formula; symmetry; system; theory; result
Hf₂Nb₂CN₂; Imm2, #44; (100) surface, 11.0 Å film; HSE06; work function 2.95 eV
Sn₂Si₃Ge₂C; Pm, #6; -; r²SCAN; "mean distance from Ge to its nearest neighbour 2.360 Å; mean distance from Si to its nearest neighbour 2.088 Å"